DFT results

| compound | case | functional | remark | E_B(C 1s) (adsorbate-free surface E_vac = 0, calibrated to one experimental line) [eV] |
|---|---|---|---|---|
| aminated (001) surface of monoclinic HfO₂ with 3.8 bridging NH₂ and 3.8 bridging OH groups per nm² | C atom (bonded to H, N and C; one of 2 alike) of intact adsorbed pyridine, surface concentration Γ = 0.95 nm⁻² | PBEsol ΔSCF on r2SCAN+rVV10 geometries | its lab check passed, but had no case like this; the surface is metastable, as it has a lower form; less sure, as electrons probably drifted into a level that the hole pulls down | 290.56 |